{"formula": "ordered ZnSe0.125Te0.875", "sg": "No. 156", "case": "neutral zinc vacancy (site 3 of 8), supercell size: 48 atoms", "xc": "DD-RSH-CAM", "remark": "doubtful: the moment doesn't fit the electron count, so bands are partly filled on this k-mesh", "calculated widest band gap in the vicinity of the Fermi level [eV]": 1.435, "calculated energy gap between occupied and unoccupied states [eV]": 0.000, "net spin magnetic moment per cell [μB]": 1, "max. atomic spin moment m_s [μB]": 0.170}
{"formula": "Pt2GeSi2", "sg": "No. 11", "xc": "r²SCAN", "min. internuclear distance [Å]": 2.375}
{"formula": "Ta5Al3C", "sg": "No. 162", "case": "substitutional zinc on the aluminum site, 1-in-18 replacement", "xc": "HSE06", "near-Fermi-level density of states (DOS, window half-width ≈ 0.4 eV) [states/eV per atom]": 0.295}
{"formula": "AuPd2InSn2", "sg": "P-3m1", "case": "(11-20) surface, 4.6 Å film", "xc": "r²SCAN", "near-Fermi-level density of states (DOS, window half-width ≈ 0.2 eV) [states/eV per atom]": 0.406}
{"formula": "Sr2SI2", "sg": "C2/m", "xc": "vdW-DF-C09", "volume [Å³/atom]": 35.6}
{"formula": "Ir4Zn5(110) slab", "sg": "No. 139", "case": "22.5 Å thin film", "xc": "HSEsol", "calculated energy band gap [eV]": 0.00}
{"formula": "CdIn2O4", "sg": "No. 141", "case": "substitutional calcium on the cadmium site, 1-in-4 replacement", "xc": "PET-OMat-S (machine-learned potential)", "ΔE_sub [eV]": -3.87}
{"formula": "Ba2Rh", "sg": "No. 164", "case": "neutral barium vacancy, in the barium-rich limit, using a cell of 27 atoms", "xc": "r²SCAN", "remark": "doubtful: two programs disagree under PBEsol", "ΔE_f [eV]": 2.50}
{"formula": "SmCoSb2(100) slab", "sg": "No. 129", "case": "8.6 Å thin film", "xc": "PBEsol", "near-Fermi-level density of states (DOS, window half-width ≈ 0.2 eV) [states/eV per atom]": 2.617, "spin polarization near E_F [%]": 87.12, "max. atomic spin moment m_s [μB]": 5.617}
{"formula": "Cd2HgSeTe2", "sg": "No. 5", "xc": "PBEsol", "lattice parameter a [Å]": 7.531, "b [Å]": 4.457, "unit-cell edge length c [Å]": 10.09}
{"formula": "NdRu2Ge2", "sg": "No. 139", "xc": "PBEsol", "volume [Å³/atom]": 17.9}
{"formula": "PbGe3Te12", "sg": "No. 139", "xc": "PBEsol", "near-Fermi-level density of states (DOS, window half-width ≈ 0.4 eV) [states/eV per atom]": 0.418}